Computed values

Task: estimate the DFT-PBEsol result for VCoSi(100) (Pnma) (5.9 Å thick film).
Answer: specific surface energy 3.42 J/m²

Task: estimate the RPBE result for TiSiO4(001) (P21) (4.8 Å thick film) (remark: doubtful: it includes the strain energy of another functional's geometry).
Answer: specific surface energy 1.16 J/m²

Task: estimate the PET-OMAD-S (machine-learned potential) result for hcp Sc(0001) (P63/mmc) (5.2 Å thick film).
Answer: specific surface energy 1.09 J/m²

Task: estimate the DFT-PBEsol result for Ni3Ge2(11-20) (P-6m2) (3.9 Å thick film).
Answer: specific surface energy 1.45 J/m²

Q: What does SevenNet-l3i5 (machine-learned potential) give for the (001) surface of CrTe (Fm-3m) (17.2 Å film)?
A: The specific surface energy is 0.33 J/m².

Task: estimate the MEAM (force field) result for hcp Ti(0001) (15.8 Å thick film).
Answer: specific surface energy 2.14 J/m²
Measurements on Ti (P63/mmc) find a mean surface energy of 1.7 J/m².

Q: What does DFT-PBE give for scheelite LaNbO4(001) (11.5 Å thick film) (remark: doubtful: it includes the strain energy of another functional's geometry)?
A: The specific surface energy is 0.59 J/m².

Task: estimate the DFT-PBE result for the (10-11) surface of ilmenite-type ZnTiO3 (R-3) (8.4 Å film) (remark: doubtful: it includes the strain energy of another functional's geometry).
Answer: specific surface energy 0.98 J/m²

Task: estimate the rSCAN result for Al4P3As(010) (Cm) (3.9 Å thick film) (remark: doubtful: it includes the strain energy of another functional's geometry).
Answer: specific surface energy 0.77 J/m²

Q: What does DFT (r2SCAN) give for LiCrRu2(110) (Fm-3m) (6.2 Å thick film) (remark: doubtful: it includes the strain energy of another functional's geometry)?
A: The specific surface energy is 2.32 J/m².

Task: estimate the DFT-PBEsol result for the (001) surface of Ti2NbN3 (Immm) (18.2 Å film).
Answer: specific surface energy 2.78 J/m²

Task: estimate the DFT (r2SCAN) result for BaAl4(100) (I4/mmm) (6.8 Å thick film).
Answer: specific surface energy 0.89 J/m²

Task: estimate the SevenNet-l3i5 (machine-learned potential) result for CdZnSeTe(11-20) (R3m) (4.4 Å thick film).
Answer: specific surface energy 0.19 J/m²

Q: What does DFT-PBEsol give for SrBaH4(101) (P4/mmm) (7.1 Å thick film) (remark: doubtful: it includes the strain energy of another functional's geometry)?
A: The specific surface energy is 0.30 J/m².

Q: What does DFT-PBEsol give for MgLiBi(110) (F-43m) (9.2 Å thick film) (remark: doubtful: the cells may differ in a second way, such as a distortion that only some of them made, so their differences needn't come from the stated change)?
A: The specific surface energy is 0.08 J/m².

Task: estimate the PET-OMAD-S (machine-learned potential) result for Ga2Al3As4Sb(11-20) (R3m) (4.1 Å thick film).
Answer: specific surface energy 0.57 J/m²

Task: estimate the r²SCAN+D3(BJ) result for SrSi2(001) (P4132) (6.6 Å thick film).
Answer: specific surface energy 1.07 J/m²

Task: estimate the DFT-PBE result for MnAs(100) (Pnma) (10.8 Å thick film) (remark: doubtful: it includes the strain energy of another functional's geometry).
Answer: specific surface energy 1.32 J/m²

Q: What does DFT (LDA) give for GaAlP2(11-20) (P3m1) (7.8 Å thick film) (remark: doubtful: it includes the strain energy of another functional's geometry)?
A: The specific surface energy is 0.92 J/m².

Task: estimate the DFT-PBE result for alpha-Co(0001) (10.1 Å thick film).
Answer: specific surface energy 2.14 J/m²
Experimentally, Co (β (HCP), P63/mmc) has a mean surface energy of 2.1 J/m².

Q: What does DFT-PBEsol give for C16 Al2Cu(101) (9.4 Å thick film)?
A: The specific surface energy is 1.33 J/m².

Q: What does DFT-PBEsol give for ZrTiO4(100) (I-4m2) (3.9 Å thick film) (remark: doubtful: it includes the strain energy of another functional's geometry)?
A: The specific surface energy is 0.65 J/m².

Q: What does PET-OMat-S (machine-learned potential) give for tetragonal LaC2(001) (19.6 Å thick film)?
A: The specific surface energy is 0.88 J/m².

Task: estimate the DFT-PBEsol result for MnFe2Ni3(110) (Pmmm) (6.1 Å thick film).
Answer: specific surface energy 2.42 J/m²